Simulation summary

At the r2SCAN+DMFT at 600 K with a fixed double counting level, CoPd5Sb3 (Amm2, No. 38) (double counting: fixed, bands: r2scan, kelvin: 600) shows a DMFT magnetic-ion character of the band-edge states (lesser of the two edge values, 0 if there is no gap or a broad band defines it) of 0.00 %.

At the r2SCAN+U level, MnFe3In3RhO12 (P63/mmc) shows a spin-spiral energy gain over the lowest collinear state of 11.3 meV per magnetic atom, a spin-spiral twist rate q of 362 ° per nm, a spin-spiral period length 2π/q of 10 Å and a deviation from collinearity of the nearest mutually rotated spins in the spin spiral of 65 degrees.

According to r2SCAN meta-GGA, Mg2NbN3 (Cmcm, No. 63) has a magnetic moment of 0.00 μ_B/atom.

According to r2SCAN+U, La2VO5 (Pnma, No. 62) has a ρ_calc of 5.52 g/cc and a decomposition energy ΔEd (compound minus competing phases) of 7 meV per atom.

At the r2SCAN+rVV10 level, Ti5Te6 (P-31c, No. 163) (spin polarisation off) shows a formation energy per atom of -0.79 eV atom⁻¹.

According to r2SCAN meta-GGA, Ni11Ir (P4/mmm, No. 123) has an elastic shear modulus of 110 GPa and an E of 285 GPa.

At the r2SCAN+rVV10 level, NiSi2S5 (P-1, No. 2) shows a cell volume per atom of 19.8 Å3/atom.

According to r2SCAN meta-GGA, Hf3GeC2 (R-3m, No. 166) has a formation energy per atom of -0.97 eV atom⁻¹.

At the r2SCAN+rVV10 level, Sn2SiO4 (P4_2/mbc, No. 135) shows a formation energy per atom of -2.00 eV atom⁻¹.

According to r2SCAN+rVV10, ScTi3Sb4 (C2/m, No. 12) has a ρ_calc of 6.18 g/cc, a decomposition energy ΔEd (compound minus competing phases) of 22 meV per atom, an energy of cohesion of 4.46 eV atom⁻¹ and a density of states at the Fermi energy of 0.61 per eV per atom.

According to r2SCAN meta-GGA, Co2RhPd2 (I4/mmm, No. 139) has a maximum magnetic moment on an individual atom of 2.27 Bohr magnetons, a magnetization of 1.03 T, an unsigned degree of spin polarisation at EF of 63 % and a min(E_non-FM) − EFM of 24 meV per magnetic atom.

According to r2SCAN+rVV10, Ca4HfAs4 (P212121) has a cell volume per atom of 25.2 Å3/atom.

According to r2SCAN meta-GGA, Zn2InO4 (P2/m, No. 10) (remark: the magnetic order is undecided) has a maximum magnetic moment on an individual atom of 0.34 Bohr magnetons, a magnetization of 0.05 T, an unsigned degree of spin polarisation at EF of 76 % and a min(E_non-FM) − EFM of 0.0 meV per magnetic atom.

At the r2SCAN meta-GGA level, CaHg2O3 (C2/c, No. 15) shows a cell volume per atom of 16.2 Å3/atom.

According to r2SCAN+U, Zn4TiO5 (Pmn2_1, No. 31) has a cell volume per atom of 11.5 Å3/atom.

At the r2SCAN+rVV10 level, WBi (Pmma, No. 51) shows a ρ_calc of 13.21 g/cc, a decomposition energy ΔEd (compound minus competing phases) of 67 meV per atom, an energy of cohesion of 5.40 eV atom⁻¹ and a density of states at the Fermi energy of 0.46 per eV per atom.

According to HSE06+D3, GeSi2Te5 (P21/c) has a formation energy per atom of -0.04 eV atom⁻¹.

At the r2SCAN meta-GGA level, W2MoO7 (P21) shows a ρ_calc of 8.28 g/cc, a decomposition energy ΔEd (compound minus competing phases) of 27 meV per atom, an energy of cohesion of 6.33 eV atom⁻¹ and a density of states at the Fermi energy of 0.14 per eV per atom.

According to r2SCAN+U, Cu3Al2CrO6 (C2/m, No. 12) has a magnetic moment of 0.00 μ_B/atom.

According to r2SCAN+rVV10, (NO2)(PO3) (P6_3/m, No. 176) has a cell volume per atom of 13.3 Å3/atom.

According to r2SCAN meta-GGA, AuBO2 (I-4m2) has a cell volume per atom of 10.0 Å3/atom.

According to r2SCAN meta-GGA, Zn2MoTc2N6 (P1) has a cell volume per atom of 10.3 Å3/atom.

At the r2SCAN meta-GGA level, Au2IrO3 (C2/m, No. 12) (remark: the magnetic order is undecided) shows a maximum magnetic moment on an individual atom of 0.12 Bohr magnetons, a magnetization of 0.01 T, an unsigned degree of spin polarisation at EF of 24 % and a min(E_non-FM) − EFM of 2 meV per magnetic atom.

According to r2SCAN+rVV10, CsRb2TlAt4 (111) (P4/mmm, No. 123) has a surface formation energy of 0.20 J m⁻².

According to r2SCAN meta-GGA, Y2CrO6 (P-1, No. 2) has a ρ_calc of 4.76 g/cc and an energy of cohesion of 6.22 eV atom⁻¹.

According to r2SCAN+rVV10, SnMo2O7 (P2_1/c, No. 14) has a magnetic moment of 0.02 μ_B/atom.

According to r2SCAN meta-GGA, Ca2AlVO6 (I4_1/a, No. 88) has a magnetic moment of 0.00 μ_B/atom.

At the r2SCAN meta-GGA level, BaLa3O3 (P3m1, No. 156) (remark: the magnetic order is undecided) shows a maximum magnetic moment on an individual atom of 0.25 Bohr magnetons, a magnetization of 0.04 T, an unsigned degree of spin polarisation at EF of 4 % and a min(E_non-FM) − EFM of 1 meV per magnetic atom.

At the r2SCAN meta-GGA level, CaSc5Mn3 (P2/m, No. 10) shows a cell volume per atom of 23.0 Å3/atom.

According to HSE06 hybrid DFT, BiPO4 (I41/a) has a theoretical direct band gap of 5.07 eV and a bandgap calculated with spin–orbit coupling (SOC) of 4.11 eV. In the lab, BiPO4 (phase not stated) shows an optical gap of 4.2 eV (Tauc-type extrapolation, hydrothermal powder, UV-Vis diffuse reflectance).

According to r2SCAN meta-GGA, α-LaB3O6 has a formation energy per atom of -2.98 eV atom⁻¹.

At the r2SCAN meta-GGA level, Co2Ni4B (P4/mbm) shows a formation energy per atom of -0.08 eV atom⁻¹.